orthorhombic ZrMoGe [Pnma], (1 0 1) surface, terminated by ZrGe over Zr by r²SCAN => vertical relaxation of surface zirconium (negative towards the centre of the slab) -0.20 angstrom, vertical relaxation of surface germanium (negative towards the centre of the slab) 0.04 angstrom
tetragonal HgBeTe2 [I-42d], (1 0 2) surface, terminated by Te over Hg2Be2Te2 by r2SCAN+rVV10 => vertical relaxation of surface tellurium (negative towards the centre of the slab) 0.20 angstrom
triclinic CuAuF5 [P-1], (0 1 -1) surface, terminated by F over F and CuAuF by r²SCAN => vertical relaxation of surface fluorine (negative towards the centre of the slab) 0.03 angstrom
monoclinic Sc4SeS5 [C2/m], (2 0 1) surface, terminated by a half-occupied layer of Se over S by r²SCAN => vertical relaxation of surface selenium (negative towards the centre of the slab) -0.10 angstrom
monoclinic K2Zn2Si8O19 [C2], (2 0 -1) surface, terminated by O over Zn and O by r²SCAN => vertical relaxation of surface oxygen (negative towards the centre of the slab) -0.27 angstrom
tetragonal LaIrSiN [P4/nmm], (0 0 1) surface, terminated by N over La by r²SCAN => vertical relaxation of surface nitrogen (negative towards the centre of the slab) -0.02 angstrom
monoclinic BiCo2BP2O10 [P21/m], (0 1 1) surface, terminated by O over O, O and P by r2SCAN+U => vertical relaxation of surface oxygen (negative towards the centre of the slab) -0.03 angstrom
orthorhombic CsPbPSe4 [Pnma], (1 0 0) surface, terminated by Cs over Se by r2SCAN+rVV10 => vertical relaxation of surface cesium (negative towards the centre of the slab) -0.16 angstrom
Ba5Mn3O12F [P63/m], (10-11) surface, ending in half a plane of O over Ba, half a plane of O and O by r2SCAN+U => vertical relaxation of surface oxygen (negative towards the centre of the slab) -0.12 angstrom
rutile TiO2 [P42/mnm], (101) surface, ending in O over Ti by r²SCAN => vertical relaxation of surface oxygen (negative towards the centre of the slab) -0.04 angstrom
rhombohedral Ba2NF [R-3m], (0001) surface, terminated by a half-occupied layer of F over Ba by r²SCAN => vertical relaxation of surface fluorine (negative towards the centre of the slab) -0.49 angstrom
hexagonal HoNiAl [P-62m], (10-10) surface, terminated by Ho over Ni by r²SCAN => vertical relaxation of surface holmium (negative towards the centre of the slab) -0.18 angstrom